DFT results

CoHg$_2$Nb$_2$O$_8$ in C2/c was studied in PBE+U, where its a-axis length equals 20.02 Å, its b lattice parameter equals 6.327 Å, its cell parameter along the c axis equals 5.398 Å and its interaxial angle β in the conventional cell equals 90.80 deg.

Ga$_2$NP in P3m1 ([0001] axis strained uniaxially by -1.2%) was studied in r2SCAN meta-GGA, where its calculated band-gap energy equals 0.00 eV.

Al$_2$C$_2$Cr$_3$Ti in P3m1 was studied in DFT (PBEsol), where its volume per atom equals 11.4 Å³ per atom.

KLaCo2O6 in P4/mmm was studied in MACE-MPA-0 (machine-learned potential), where its lowest zone-centre optic mode frequency (negative when imaginary) equals -205.3 1/cm.